Simulation summary

SiMe3Cl adsorbed on bare C54-TiSi2(001), associative (non-dissociative) adsorption at 0.64 nm⁻²
functional: r2SCAN+rVV10
remark: not checked against measurements; the thin slab distorts; the surface is metastable, as it has a lower form; at best metastable, as a reacted form is lower in r2SCAN+rVV10
E_ads (negative for stable adsorption): -0.84 eV

SiMe2(NMe2)2 adsorbed on TiN(111), with a full layer of O in the places of the next N, associative (non-dissociative) adsorption at 1.08 nm⁻²
functional: vdW-DF2
remark: not checked against measurements; an idealized termination; a bond of the surface opens
E_ads (negative for stable adsorption): -1.84 eV

SiMe3(OEt) adsorbed on α-cristobalite SiO2(101) with 4.9 single silanols per nm², coverage 0.61 per nm², intact
functional: rev-vdW-DF2//r2SCAN+rVV10
remark: the same calculation in r2SCAN+rVV10 missed its lab check
E_ads (negative for stable adsorption): -0.82 eV

MoO2Cl2 adsorbed on hydroxylated rutile SnO2(110), with 4.7 terminal OH and 4.7 bridging OH per nm², coverage 0.78 per nm², intact
functional: rev-vdW-DF2//r2SCAN+rVV10
remark: not checked against measurements; depends on the slab's thickness
E_ads (negative for stable adsorption): -0.60 eV

bis(N,N'-diisopropylacetamidinato)cobalt adsorbed on bare Cu(111), coverage 0.67 per nm², intact
functional: vdW-DF2
remark: the same calculation in r2SCAN+rVV10 missed its lab check; partly dissociated, with a bond stretched by over 18%
E_ads (negative for stable adsorption): -0.75 eV

Ti(NMe2)4 adsorbed on bare amorphous InGaZnO4, associative (non-dissociative) adsorption at 0.86 nm⁻²
functional: HSE06-D3//r2SCAN+rVV10
remark: not checked against measurements; one small patch, and a learned potential made the glass; at best metastable, as a reacted form is lower in r2SCAN+rVV10
E_ads (negative for stable adsorption): -3.37 eV

Al(CH₃)F₂ adsorbed on the Mo(110) surface
functional: optB88-vdW//rev-vdW-DF2
remark: the same calculation in rev-vdW-DF2 missed its lab check; some starts fell apart, so it may be short-lived
adsorption energy (negative values indicate binding): -1.85 eV
energy of formation from Al(s), CH₄(g), HF(g) and H₂(g): -4.20 eV

acetylacetone (enol) adsorbed on Si(100)-(2×1), with one NH2 and one H on each dimer, and every NH2 on the same side of the row, associative (non-dissociative) adsorption at 0.85 nm⁻²
functional: r2SCAN+rVV10
remark: not checked against measurements; at best metastable, as a reacted form is lower in r2SCAN+rVV10
E_ads (negative for stable adsorption): -0.54 eV

(CH₃)₂NNH₂ adsorbed on the Ni(111) surface
functional: r2SCAN+rVV10//rev-vdW-DF2
remark: the same calculation in rev-vdW-DF2 missed its lab check
adsorption energy (negative values indicate binding): -1.64 eV
formation energy E_f with respect to gaseous CH₄, NH₃ and H₂: 2.11 eV

adsorbed CH₃CHCH₂ on Rh(111) with preadsorbed CO at 9.9 per nm², slab area 1.01 × 10⁻¹⁴ cm² per cell
functional: r2SCAN+rVV10//rev-vdW-DF2
remark: the same calculation in rev-vdW-DF2 missed its lab check on clean surfaces; the slab's lower magnetic state isn't used
adsorption energy (negative values indicate binding): -0.78 eV
coverage-induced change in adsorption energy from the clean surface (positive if weaker): 0.77 eV

adsorbed NH₃ on Ru(10-15) with preadsorbed C₂H₅ at 5.9 per nm², slab area 1.35 × 10⁻¹⁴ cm² per cell
functional: RPBE//rev-vdW-DF2
remark: the same calculation in rev-vdW-DF2 missed its lab check on clean surfaces; the layer has a lower arrangement that the search missed; the search may have missed a lower arrangement of the layer
adsorption energy (negative values indicate binding): 0.16 eV
coverage-induced change in adsorption energy from the clean surface (positive if weaker): 1.01 eV

ZnEt2 adsorbed on hydroxylated wurtzite ZnO(0001), with 5.6 bridging OH per nm², associative (non-dissociative) adsorption at 0.92 nm⁻²
functional: HSE06-D3//r2SCAN+rVV10
remark: not checked against measurements; the slab has an unscreened polarization field; at best metastable, as a reacted form is lower in r2SCAN+rVV10; a bond of the surface opens
E_ads (negative for stable adsorption): -1.61 eV

CO2 adsorbed on bare Ge(100), with buckled dimers (p(2×2)), coverage 0.78 per nm², intact
functional: r2SCAN+rVV10
remark: this method missed its lab check
E_ads (negative for stable adsorption): -0.28 eV

atomic I adsorbed on Al-terminated θ-CuAl2(001) precovered with 10.9 F per nm², slab area 1.46 × 10⁻¹⁴ cm² per cell
functional: r2SCAN+rVV10//rev-vdW-DF2
remark: the same calculation in rev-vdW-DF2 missed its lab check on clean surfaces; the surface itself rearranges; the layer has a lower arrangement that the search missed; the search may have missed a lower arrangement of the layer; may include a further rebuilding of the surface
adsorption energy (negative values indicate binding): -3.42 eV
coverage-induced change in adsorption energy from the clean surface (positive if weaker): -0.44 eV

ZnEt2 adsorbed on hydroxylated monoclinic ZrO2(-111), with 4.5 bridging OH per nm², associative (non-dissociative) adsorption at 0.75 nm⁻²
functional: RPBE-D3//r2SCAN+rVV10
remark: not checked against measurements; a bond of the surface opens
E_ads (negative for stable adsorption): -1.00 eV

WCl₄ adsorbed on the Si-terminated (112) surface of tetragonal WSi₂ precovered with Si at 14.5 nm⁻², slab area 1.24 × 10⁻¹⁴ cm² per cell
functional: RPBE//rev-vdW-DF2
remark: the same calculation in rev-vdW-DF2 missed its lab check on clean surfaces; the surface itself rearranges; an adsorbed state may be short-lived; the search may have missed a lower arrangement of the layer
adsorption energy (negative values indicate binding): -1.57 eV